Q: What does DFT (PBEsol) give for CuCo [R-3m]?
A: The volume is 10.8 A^3/atom.

Task: estimate the DFT (PBE) result for BFO [R3c] (biaxial ε∥ = +1%, (0001) plane) (remark: not the ground state; doubtful).
Answer: strain-induced change in total energy 1.883 meV atom⁻¹ and ⟨σ∥⟩ (tension positive) 2.182 GPa

Q: What does DFT (PBEsol) give for Co4VTa [F-43m] (ε = -3.6% along [001], all other strain components zero) (remark: doubtful)?
A: The net spin moment is 0.00 μB/atom.

Task: estimate the PET-OMat-S (machine-learned potential) result for Ca2Cu6P5 [I4/mmm] (+1% biaxial strain in the (001) plane).
Answer: volume 15.4 A^3/atom